Computed values

formula  symmetry  system  functional  result
orthorhombic SrSeO3  No. 62  (100) facet, outermost layer O, subsurface Se, from the bulk band edges  r²SCAN  E_vac − E_VBM 5.89 eV
wurtzite BeO  P63mc  neutral O vacancy, O-rich  r²SCAN  E_f 8.01 eV
cubic InAg2Gd  No. 225  (111) facet, outermost layer a half layer of In, subsurface Ag  r²SCAN  surface energy σ 1.24 J m-2
tetragonal Bi2AgY  No. 129  (101) facet, outermost layer Bi, subsurface AgBi  r²SCAN+rVV10  WF 4.41 eV